Within r2SCAN+rVV10, KPaAs2 (space group R-3m, #166) is found to have a magnetic moment of 0.00 μB/atom.

Y2Zr4C3N3 (space group P3m1, #156) was studied in r²SCAN, where its magnetic moment equals 0.00 μB/atom.

Within r²SCAN, Fe7Be6Al (space group P4/mmm, #123) (remark: the magnetic order is undecided) is found to have a magnetic moment of 0.18 μB/atom.

Within r2SCAN+rVV10, cuprous tetrafluoroborate (space group Pbca, #61) is found to have a magnetic moment of 0.00 μB/atom.